We ran DFT-PBEsol on the band of the rock of SiH3 bonded to Ge (2 modes per cell) at the reacting site after the step Si2H6(g) → SiH3* + SiH3* (at the two atoms of one dimer (bare Si and bare Ge)) on otherwise H-covered Si(001)-2×1 (2.4 nm² cell) (remark: not checked against measurements; the product may have lower forms; rough, from few k-points) and found that its integrated IR absorption intensity per cell, summed over both in-plane polarisations is 23 km/mol.
We ran r2SCAN+rVV10 on the band of the bend of OH bonded to Si (mixed with the Si-O stretch of OH bonded to Si; the lower in wavenumber of 2 such; one mode per cell) at the reacting site before the step O-H* + HfBr4 → O-HfBr3* + HBr on hydroxylated (101) face of α-cristobalite SiO$_{2}$ with 4.9 OH nm⁻² present as single silanols (lateral cell size 1.6 nm²) (remark: not checked against measurements) and found that its I$_{IR}$ per cell (E ⊥ surface) is 3.5 km/mol.
When the band of the bend of CH bonded to two C and Hf (mixed with the C-C stretch of CH bonded to two C and Hf; the highest in wavenumber of 5 such; one mode per cell) at the reacting site after the step N-H* + Hf(MeCp)2Me(OMe) → N-Hf(MeCp)2(OMe)* + CH4 on NH$_{2}$/NH-terminated β-Si$_{3}$N$_{4}$(0001) (6.0 NH$_{2}$ nm⁻², 6.0 NH nm⁻²) (lateral cell size 1.5 nm²) is calculated with r2SCAN+rVV10 (remark: not checked against measurements; the product may have lower forms), the I$_{IR}$ per cell (E ⊥ surface) is 0.8 km/mol.